Crystal & Case & Theory & Remark & Minimum bond distance r_min(Mo–O) [Å] & Longest Mo–O bond [Å] & d_min(Mo–Mo) [Å] & Maximum bond distance r_max(Mo–Mo) [Å] & Mo–Cl bond length to the adsorbate [Å] \\
\hline
Mo(110), with half a layer of O in threefold hollows (2×1) & surface Mo atom (bonded to 2 O and 10 Mo, and to Cl of the adsorbate; 1.1 Å below the adsorbate-free surface's top heavy atom) beside reacted Si(nPr)Cl3 (split into C3H7Cl2Si (on O) and Cl (on Mo)), coverage 0.89 per nm² & r²SCAN+rVV10 & other products may be lower & 2.04 & 2.26 & 2.68 & 3.17 & 2.56 \\